r²SCAN gives Zn8Ga6Al (R-3, #148) an Al 3p orbital occupancy per atom of 3.3 and a centre of gravity of the occupied Al 3p states with respect to the Fermi energy of -3.33 eV. r²SCAN gives TiCoPtCu (Pmmm, #47) a Cu 3d orbital occupancy per atom of 9.7 and a centre of gravity of the occupied Cu 3d states with respect to the Fermi energy of -3.55 eV.